At the transition-state theory on r²SCAN+rVV10 (no better than guessing on published processes) level, the initial uptake of isopropoxodimethylaluminium with no inhibitor on clean (111) surface of copper in comparison with amorphous HfO2 bearing 6.7 OH per square nanometer (precursor at 10 Pa) (remark: this method missed its lab check on sticking probabilities; first steps on ideal surfaces, not a film's selectivity; one patch of a glass that a learned potential made; this approach missed its lab check on selectivity; uptake on Cu(111) may be too high; uptake on HfO2 may be too high) shows a log10(R_Cu(111)/R_HfO2) for uptake at 150 °C of 0.0, a log10(R_Cu(111)/R_HfO2) for uptake at 250 °C of 0.0 and a log10(R_Cu(111)/R_HfO2) for uptake at 350 °C of 0.0.